Simulation summary

When a superlattice of alternating (001) layers of rock-salt MgO and BeO (2 and 1 cation planes in turn, stress-free, space group Cc) is calculated with r2SCAN+rVV10 (remark: not checked against measurements; the rock-salt cell is probably only metastable; functionals give different forms of the rock-salt cell; functionals give different space groups), the average Mg bond length is 2.079 Å, the shortest Mg–ligand distance is 1.992 Å, the effective number of neighbours coordinating magnesium is 5.7, the max. Mg displacement from ideal site is 0.21 Å, the average Be bond length is 1.581 Å and the shortest Be–ligand distance is 1.549 Å.
When rocksalt MgO with 4 Mg replaced by Sr in a supercell of 16 formula units (one quasi-random cell, stress-free, space group P1) is calculated with r2SCAN+rVV10 (remark: not checked against measurements), the average Mg bond length is 2.156 Å, the shortest Mg–ligand distance is 1.991 Å, the effective number of neighbours coordinating magnesium is 5.4, the max. Mg displacement from ideal site is 0.27 Å, the average Sr bond length is 2.391 Å and the shortest Sr–ligand distance is 2.240 Å.
We ran r2SCAN+rVV10 on a (110) superlattice of rock-salt MgO and BeO (7 and 1 cation planes in turn, stress-free, space group Pm) (remark: not checked against measurements) and found that its average Mg bond length is 2.090 Å, its shortest Mg–ligand distance is 2.024 Å, its effective number of neighbours coordinating magnesium is 5.9, its max. Mg displacement from ideal site is 0.12 Å, its average Be bond length is 1.585 Å and its shortest Be–ligand distance is 1.575 Å.
When the 180° polarization domain wall on (10-10) in wurtzite-structure MgSe (the zigzag inversion boundary IDB*, at -3% biaxial strain across the polar axis) is calculated with r2SCAN+rVV10, the lav(Mg), domain interior is 2.540 Å, the d_mean(Mg) at the domain wall is 2.532 Å and the average Mg bond length at the saddle point of domain-wall motion is 2.514 Å.